Calculated properties

Q: What does HISS give for an O vacancy with 2 N in place of 2 O beside it near the interface of orthorhombic Hf0.5Zr0.5O2(100) on amorphous Al2O3 (a-Al2O3 side of interface 1, d = 0.7 Å) (remark: one site in one model; a lower structure may be missing; not checked against measurements)?
A: The passivation reaction energy (negative if exothermic) exchanging atoms with N2 molecules and O2 molecules (Fermi level at mid-gap of orthorhombic Hf0.5Zr0.5O2) is 9.19 eV.

Task: estimate the HISS result for an O vacancy with 2 N in place of 2 O beside it near the interface of SiO2 on the polar faces of GaN (0.7 Å deep in a-SiO2 on Ga-face GaN (0001), interface 1) (remark: one site in one model; the defect moves or rebonds away from this site; includes a wider rearrangement of the stack; not checked against measurements).
Answer: reaction energy for passivation exchanging atoms with gas-phase N2 and O2, Fermi level at mid-gap of GaN, exothermic negative 7.88 eV

Q: What does HISS give for an O vacancy with 2 N in place of 2 O beside it near the interface of amorphous Al2O3 on ZnO(11-20) (0.5 Å into the amorphous Al2O3 from interface 1) (remark: one site in one model; a lower structure may be missing; not checked against measurements)?
A: The reaction energy for passivation exchanging atoms with gas-phase N2 and O2, Fermi level at mid-gap of ZnO, exothermic negative is 9.18 eV.